First-principles data

Cl-covered Si(111) with one adatom bound to each topmost Si, etch step (*Si)3SiCl + HF(g) → (*Si)3SiF + HCl(g) (HF replacing Cl), 1.15 nm² cell by HSE06-D3(BJ)//r2SCAN+rVV10 (remark: not checked against measurements) → adsorption energy E_ads before reaction (negative = exothermic) -0.13 eV, energy of the separated products relative to the separated reactants -0.02 eV, final-state energy relative to the separated reactants (products still adsorbed) -0.24 eV, E_des of the gaseous product 0.22 eV
Cu₂O(100) with 5.6 bridging OH/nm² (model of native copper oxide), reaction Ru(tmm)(CO)3 → Ru(tmm)(CO)2* + CO (Ru(tmm)(CO)3 = tricarbonyl(trimethylenemethane)ruthenium) at a full inhibitor layer of aniline (bound by aniline + OH* → C6H6N* + H2O; 4.2 per nm²), less one molecule per cell,, 1.43 nm² cell by rev-vdW-DF2//r2SCAN+rVV10 (remark: not checked against measurements) → reaction energy before product desorption, relative to the separated reactants 1.40 eV, energy of the separated products relative to the separated reactants 1.67 eV
reaction N(CH₃)₂* + O* → CH₃NCH₂* + OH* on the Ru(0001) surface by rev-vdW-DF2 (remark: this method missed its lab check) → ΔE‡ from the separately adsorbed reactants 1.37 eV
gas-phase dissociative electron attachment e⁻ + Mo(MeCp)(CO)(NO) → Mo(CO)(NO) + MeCp⁻ by PBE0-D3(BJ)//ωB97X-D3(BJ) (remark: not checked against measurements; the double hybrid and the other functionals disagree; a ground state's spin is unsure) → 0 K thermochemical limit for the reaction 2.85 eV